Computed values

When cubic cesium sodium plutonium bromide Cs2NaPuBr6 (Fm-3m, no. 225) is calculated with r²SCAN+rVV10, the volume per atom is 36.5 Å³ per atom.

We ran r2SCAN on fluorite-type PtGa2 and found that its elastic constant C11 is 156 GPa, its elastic constant C12 is 125 GPa and its elastic constant C44 is 30.5 GPa.

We ran HSE06 on monoclinic C5H5AgN2O4 (C2/c, no. 15) and found that its computed minimum direct band gap is 4.18 eV and its computed SOC-corrected band gap is 3.97 eV.

We ran r2SCAN on tetragonal UNTe (P4/nmm, no. 129) and found that its R(450 nm) is 41 %, its R(550 nm) is 44 %, its R(633 nm) is 46 % and its R(650 nm) is 46 %.

We ran r2SCAN on Ba3GeO4 (Pmn21) and found that its number of electrons in occupied 2p states per O atom is 5.3 and its DOS-weighted average of E − E_VBM over occupied O 2p states is -1.97 eV.

When rhombohedral Zn8O2(BO3)3(OH)3 (R32, no. 155) is calculated with HSE06, the computed minimum direct band gap is 4.56 eV and the computed SOC-corrected band gap is 4.42 eV.

We ran r2SCAN on hexagonal Ta4AlC2P (P-6m2, no. 187) and found that its bare conduction-electron plasma energy Ep is 4.75 eV, its lowest unscreened intraband plasma energy over electric-field directions is 3.08 eV, its lowest plasmon energy ħω_pl is 21.96 eV, its total solar absorptance of an opaque surface is 45 %, its daylight transmission at 10 nm thickness is 24 % and its spectral width of the hyperbolic regime is 0.00 eV.

When triclinic C15H11ClLiN3O4 (P-1, no. 2) is calculated with HSE06, the computed electronic band gap is 3.61 eV.

We ran r2SCAN on tetragonal platinum rhodium oxide PtRhO4 (I41md, no. 109) and found that its E_f is -0.78 eV/atom.

When monoclinic barium platinum iridium oxide Ba2Pt3IrO12 (C2/m, no. 12) is calculated with r2SCAN, the Ba 5d PDOS at EF (states/eV/Ba atom) is 0.056, the Pt 5d PDOS at EF (states/eV/Pt atom) is 0.42, the Ir 5d PDOS at EF (states/eV/Ir atom) is 0.44 and the O 2p PDOS at EF (states/eV/O atom) is 0.23.

When orthorhombic Cs2PdTeS (Imm2, no. 44) is calculated with r²SCAN+rVV10, the E_f is -1.00 eV/atom.

When tetragonal Pd7Al2Sn intermetallic (I4/mmm, no. 139) is calculated with r2SCAN, the average partial charge on palladium by Bader partitioning is -0.69 e, the average partial charge on aluminum by Bader partitioning is 1.98 e and the average partial charge on tin by Bader partitioning is 0.85 e.